Calculated properties

| Formula | Symmetry | Functional | Random-phase approximation (RPA) formation energy E_f normalized per O atom [eV] |
|---|---|---|---|
| HfO3Zn | #167 | derived from the RPA on formation and cohesion (on r2SCAN's orbitals) | -4.80 |
| CaGe2O5 | P-1 | derived from the RPA on formation and cohesion (on r2SCAN's orbitals) | -3.75 |
| HfO4W | #12 | derived from the RPA on formation and cohesion (on r2SCAN's orbitals) | -4.12 |
| O7Pt2Tl2 pyrochlore | - | derived from the RPA on formation and cohesion (on r2SCAN's orbitals) | -1.25 |
| pyrochlore yttrium hafnate | - | derived from the RPA on formation and cohesion (on r2SCAN's orbitals) | -6.04 |
| Ga2GeO5 | #58 | derived from the RPA on formation and cohesion (on r2SCAN's orbitals) | -3.25 |
| Hf3SiO8 | I-42m | derived from the RPA on formation and cohesion (on r2SCAN's orbitals) | -5.34 |
| BaO2Sr | #166 | derived from the RPA on formation and cohesion (on r2SCAN's orbitals) | -5.79 |
| Ca2Hf3O8 | #12 | derived from the RPA on formation and cohesion (on r2SCAN's orbitals) | -5.87 |
| LaNaO7Ta2 | #119 | derived from the RPA on formation and cohesion (on r2SCAN's orbitals) | -4.91 |
| Ba2MnO4 | #139 | derived from the RPA on formation and cohesion (on r2SCAN's orbitals) | -4.58 |
| hexagonal lanthana | #164 | derived from the RPA on formation and cohesion (on r2SCAN's orbitals) | -6.00 |
| dolomite-type B2O6SnSr | #148 | derived from the RPA on formation and cohesion (on r2SCAN's orbitals) | -4.46 |
| diopside (CaMgSi2O6) | C2/c | derived from the RPA on formation and cohesion (on r2SCAN's orbitals) | -5.41 |
| B6Ca7HfO18 | #148 | derived from the RPA on formation and cohesion (on r2SCAN's orbitals) | -5.63 |
| LiMgO4V | #63 | derived from the RPA on formation and cohesion (on r2SCAN's orbitals) | -4.64 |